DFT (r2SCAN) predicts that a neutral Cd vacancy in CdO6Sn2Zn in R3 (40-atom supercell) has a total magnetization of the cell of 2 Bohr magnetons and a maximum site-projected spin moment of 0.372 Bohr magnetons. PW91 gives substitutional P on the C site (next to 6 Hf) in C5Hf2Ta3 in C2/m (1 of 15 replaced) (remark: doubtful: it includes the strain energy of another functional's geometry) an energy of substitution of 1.3 eV. DFT (PBEsol) predicts that γ-CuTi-type AgZr has an E_form of -0.2 eV/atom. PBE+D3 predicts that N substituting for O in rutile SnO2 in P42/mnm (1 in 16) has a calculated largest spacing between adjacent energy levels near the Fermi level of 0.829 eV and a calculated HOMO-LUMO energy gap ΔE_HL of 0.829 eV. As measured, undoped SnO2 (P42/mnm) has a band gap of 3.6 eV (bulk). DFT (PBEsol) gives 1T-titanium diselenide in P-3m1 (remark: doubtful: it includes the strain energy of another functional's geometry) an E_form of -1.1 eV/atom. PET-OMAD-S+D3(BJ) (machine-learned potential) predicts that Hf2S10Zr3 in C2/m has a mean atomic volume of 20 A^3/atom. rev-vdW-DF2 gives substitutional N on the Se site (3-fold site) in laitakarite (Bi4Se3) (1 of 12 replaced) an energy of substitution of 2.7 eV. DFT (PBE) gives a sheet of Mo2SSe3 in P21/m (2 layers) a calculated direct band gap of 1.318 eV. DFT-LDA predicts that Ag2AsCd2O8P in Amm2 has a hole effective mass (harmonic mean over directions) of 2.161 m0, a maximum zone-centre phonon frequency ω_max of the modelled cell of 1017 cm-1 and an energy relative to the composition-weighted average of CdAgPO4 and CdAgAsO4 in their Cmcm forms of 4.250 meV per atom. PET-OMat-S (machine-learned potential) predicts that a (11-20) slab of InN2Sc in R-3m (8.1-Å-thick slab) has a specific surface energy of 1.9 J/m². DFT (r2SCAN) predicts that a neutral Si vacancy (next to 2 Co and 2 Ni) in Co3NiSi8 in Cmmm (24-atom cell) has a DOS within ~0.4 eV of E_F of 0.353 states/eV per atom. DFT (PBE) predicts that a (010) slab of hafnium titanate in P2_1/c (9.5-Å-thick slab) has an IP of 7.6 eV. DFT (PBEsol) gives HgS2Zn in P3m1 a calculated E_gap of 0.4 eV. DFT (PBEsol) gives a (11-20) slab of GaIn2N3 in P3m1 (3.4-Å-thick slab) a specific surface energy of 1.2 J/m². DFT (PBEsol) predicts that a (100) slab of C2GeSi3 in I-4m2 (6.5-Å-thick slab) has an average nearest-neighbor distance of 1.946 angstrom, a slab thickness d between the centres of the outermost atoms of 5.725 angstrom and a shortest interatomic distance of 1.824 angstrom. DFT (PBEsol) predicts that a neutral In vacancy in GaInP2 in P3m1 (36-atom supercell) (remark: doubtful) has a total magnetization of the cell of 0.250 Bohr magnetons and a maximum site-projected spin moment of 0.052 Bohr magnetons. MACE-MPA-0 (machine-learned potential) gives CsI6RbSn in F-43m a mean atomic volume of 47 A^3/atom. PBE0@PBE predicts that a neutral Sb-on-Te antisite (next to 1 Bi and 2 In) in a sheet of Bi2InSbTe6 (20-atom supercell) (remark: doubtful) has an electron affinity of 4.9 eV. PET-MAD-S 1.6 (machine-learned potential) predicts that Te substituting for As in beta-BaZn2As2 in I4/mmm (1 in 10) has an energy of substitution of 0.0 eV. EAM (force field) predicts that Au3Cu3Ni2 in P2/m has a mean atomic volume of 14 A^3/atom. DFT (PBE) predicts that GaAlNP in P3m1 (remark: doubtful) has a shear modulus (VRH average) of 52.65 GPa, a Hill-averaged Young's modulus of 134.6 GPa, an elastic stiffness constant C11 of 157.3 GPa, an elastic stiffness constant C12 of 71.80 GPa, an elastic stiffness constant C13 of 53.16 GPa and an elastic stiffness constant C33 of 250.2 GPa. r2SCAN+D3(BJ) gives a two-dimensional (2D) nanosheet of Pt2S6Sn in C2/m (number of layers: 1) an average nearest-neighbor distance of 2.404 angstrom, a height difference Δz between the highest and lowest atoms of 2.822 angstrom, a unit-cell edge length a of 3.571 angstrom and a lattice constant b of 18.46 angstrom. DFT (PBE) gives a (010)-oriented film of platinum digermanide (thickness ≈ 12 Å, Pb substituted for the outermost Ge) a WF of 3.9 eV. DFT (r2SCAN) predicts that a (100) slab of PdPtSi2 in Pmn2_1 (5.4-Å-thick slab) has a DOS within ~0.2 eV of E_F of 0.384 states/eV per atom.